Computed values

SrPbPI, sheet, two layers, parallel, Pb over Sr by rev-vdW-DF2 => binding energy of the two layers 0.254 J/m²
Au2Bi2PNCl2 (R3m, rhombohedral), 1 + 1 superlattice by rVV10 => density 7.733 g/cm³, mean distance to the nearest neighbour 2.509 Å, lattice constant a 4.003 Å, lattice constant c 43.07 Å, mean distance from P to its 4 nearest neighbours 2.570 Å, mean distance from N to its 4 nearest neighbours 2.278 Å
TaNbC2 (P-6m2, hexagonal) by GGA-PBE => formation energy -0.2 eV/atom
double perovskite Ba2ZnMoO6 by PET-OMAD-S+D3(BJ) (machine-learned potential) => volume 13 Å³/atom
PdBrCl (R-3m), 2 + 2 superlattice by rev-vdW-DF2 => density 5.476 g/cm³, mean distance to the nearest neighbour 2.587 Å, lattice constant a 3.752 Å, lattice constant c 33.09 Å, mean distance from Br to its 3 nearest neighbours 2.638 Å, mean distance from Cl to its 3 nearest neighbours 2.536 Å
WSeTe, sheet, two layers, turned 180°, Se over a hollow by HSE => calculated smallest direct gap 1.405 eV
In2AlN3 (P3m1, trigonal) by PET-OMAD-S+D3(BJ) (machine-learned potential) => formation energy -0.5 eV/atom
NbVO4 (Cmmm), 1 + 1 superlattice by SCAN => density of states within about 0.4 eV of the Fermi level 0.300 states/eV per atom, spin polarisation near the Fermi level 76.37 %, largest spin moment on one atom 1.605 μB
PdCl2 (C2/c) by r2SCAN+rVV10 => calculated band gap 0.9 eV
Zn2PBr, sheet, two layers, turned 180°, Br over Zn by PET-OMat-S+D3(BJ) (machine-learned potential) => binding energy of the two layers 0.280 J/m²
NiPtPd2Si4 (Pm), 1 + 1 superlattice by MACE-MPA-0 (machine-learned potential) => volume 14 Å³/atom
indium sulphide, sheet, two layers, turned 180°, S over S by r2SCAN+D3(BJ) => electron affinity 5.9 eV
Cd3ZnS2TeSe (Pm, monoclinic), 3 + 3 superlattice by GGA-PBE => density 5.035 g/cm³, mean distance to the nearest neighbour 2.548 Å, lattice constant a 7.062 Å, lattice constant b 4.255 Å, lattice constant c 22.17 Å, β of the conventional cell 90.01 °
ferroelectric LN by GGA-PBEsol => lattice constant a 5.133 Å, lattice constant c 13.81 Å, density 4.674 g/cm³, mean distance to the nearest neighbour 1.917 Å, mean distance from Nb to its 6 nearest neighbours 1.997 Å; vs experiment: a = 5.148 Å (trigonal, single crystal), density = 4.64 g/cm³ (298 K)
SrPd2Ge2 (I4/mmm, tetragonal) by r²SCAN => volume 20 Å³/atom
WMoSe2S2 (P-6m2, hexagonal), 2 + 2 superlattice by LDA => mean electron effective mass 0.48 m_e
Cs2Pb2Br3Cl3 (R-3m, rhombohedral), 1 + 1 superlattice by PET-OMat-S (machine-learned potential) => formation energy -1.6 eV/atom
ZrTiBr2, sheet, two layers, parallel, Br over Br by PBE+D3(BJ) (remark: doubtful) => work function 4.1 eV
Cs2Na2TeS (P4mm, tetragonal), 1 + 1 superlattice by rSCAN => calculated band gap 2.6 eV
WSTe, sheet, two layers, turned 180°, S over a hollow by PBE+D3(BJ) (remark: doubtful) => electron affinity 3.0 eV
MoSeTe, sheet, two layers, turned 180°, Te over Mo by PBE+D3(BJ) => lattice constant a 3.389 Å, mean distance to the nearest neighbour 2.599 Å, height between the outermost atoms 10.11 Å, spacing of the two layers' centres 6.614 Å
BiSbSTe2, sheet, two layers, turned 180°, Te over Te by PBE+D3(BJ) (remark: doubtful) => electron affinity 5.4 eV
molybdenum diselenide, sheet, two layers, turned 180°, Se over Mo by LDA => binding energy of the two layers 0.229 J/m²
K2TaNbO6 (Pmm2, orthorhombic), 1 + 1 superlattice by GGA-PBE => calculated band gap 2.1 eV; vs experiment: KTa0.5Nb0.5O3 (alloy): band gap = 3.6 eV
TiNbCrN3 (P-3m1, trigonal) by GGA-PBEsol => density of states within about 0.4 eV of the Fermi level 0.475 states/eV per atom, spin polarisation near the Fermi level 18.28 %, largest spin moment on one atom 2.177 μB
MoWB8 (Pmmm, orthorhombic), 1 + 1 superlattice by GGA-PBE => calculated band gap 0.0 eV
V3Mn3SnPb (P3m1, trigonal), 2 + 2 superlattice by GGA-PBEsol => formation energy 0.1 eV/atom
TaMoW6 (R-3m, rhombohedral), 1 + 1 superlattice by GGA-PBE => volume 16 Å³/atom
MnCoCuAl (P4mm, tetragonal) by r²SCAN (remark: not the ground state) => net magnetic moment 1.2 μB/atom
ScSbSe2Te, sheet, two layers, parallel, Te over Sb by LDA+SOC => calculated band gap 0.0 eV
Y2ScInN4 (R-3m, rhombohedral), 1 + 1 superlattice by LDA => volume 13 Å³/atom
Ir4Pd3Au3 (Pmmn, orthorhombic), 2 + 2 superlattice by MACE-MPA-0 (machine-learned potential) => bulk modulus 197 GPa